DFT results

At the r2SCAN level, Y8N (P-3m1) (no spin) shows a formation energy of -0.33 eV per atom.
At the DD-r2SCANH with spin-orbit coupling level, TlPaO₃ (Pm3̄m) shows an excess of the least direct gap over the band gap by DD-r2SCANH of 0.17 eV.
According to r2SCAN, a (100)-oriented surface of AgAlSi₃O₈ (P1̄) has a surface energy of 1.02 J/m².
At the HSE06 level, Zn₂OS (I4̄2d) shows a calculated band gap of 2.59 eV. As measured, ZnO0.5S0.5 (alloy) has a band gap of 2.6 eV (film).
At the r2SCAN+rVV10 level, a (001)-oriented surface of Hg₂Cd₂ZnSe₅ (I4̄m2) shows a surface energy of 0.25 J/m².
At the HSE06 level, Tl2Ti4O9 (C2/m) shows a net magnetic moment of 0.00 μB per atom.
According to r2SCAN+U, a (102)-oriented surface of NaSrFeF₆ (P2₁2₁2₁) has a surface energy of 0.56 J/m².
At the r2SCAN+rVV10 level, stannic carbonate (Sn(CO₃)₂) (Pa3̄) shows a shear modulus of 23 GPa and a Young's modulus of 62 GPa.
According to r2SCAN, SrNi₃B (Imma) has a volume of 14.7 Å³ per atom.
At the r2SCAN level, a (111)-oriented surface of beta′-CuZn shows a work function of 4.49 eV.
According to the study of a defect (r2SCAN+rVV10, against HSE06's band edges), the Li interstitial in Ag₂HgGeTeSe₃ (Cm) has a defect's formation energy in mid-gap, under the growth that favours it of 0.33 eV and an interstitial's formation energy in mid-gap, from its element of -1.72 eV.
At the r2SCAN level, Pd₃₂Be (Pm3̄m) (spin-paired calculation) shows a formation energy of -0.01 eV per atom.